{"compound": "Cd4SSe3", "space_group": "Pmn21, no. 31", "system": "at 6 GPa", "method": "Stillinger-Weber (force field)", "remark": "without LO-TO splitting", "top zone-centre optical mode [cm-1]": 376}